## H interstitial in an amorphous Ga-Zn mixed oxide (Ga:Zn = 1:5 by moles of metal), number of atoms: 150, sample index: 2, Fermi level: CBM, reference: ½H₂
HSE06 results
remark: a learned potential made the glass; not checked against measurements; includes a lasting rearrangement of the glass
formation energy at the most stable site (charge -1, as a hydroxyl beside two trapped electrons): -0.08 eV

## interstitial H in amorphous In-Ge oxide (In:Ge = 5:1), 155-atom sample no. 5, Fermi level at the conduction band minimum, against ½H2
HSE06 (relaxed in HSE06) results
remark: a learned potential made the glass; not checked against measurements
formation energy at the most stable site (charge +1): -1.41 eV
formation energy at the most stable site (charge -1, counting only the hydride at -1): 0.85 eV

## interstitial H in amorphous In-Zn oxide (In:Zn = 1:2), 156-atom sample no. 4, Fermi level at the conduction band minimum, against ½H2
HISS results
remark: a learned potential made the glass; not checked against measurements; includes a lasting rearrangement of the glass
formation energy at the most stable site (charge -1, as a hydroxyl beside two trapped electrons): 0.12 eV

## H interstitial in an amorphous In-Zn mixed oxide (In:Zn = 5:1 by moles of metal), number of atoms: 174, sample index: 1, Fermi level: CBM, reference: ½H₂
HISS results
remark: a learned potential made the glass; not checked against measurements
formation energy at the most stable site (charge +1): -1.29 eV